{"compound": "Hf4Se5Te3", "space_group": "Pm", "method": "LDA", "density of states within about 0.4 eV of the Fermi level [states/eV per atom]": 0.193}
{"compound": "TaIr5", "space_group": "Cmmm", "system": "(010) surface, 17.4 Å film", "method": "PET-OMat-S (machine-learned potential)", "surface energy [J/m2]": 2.44}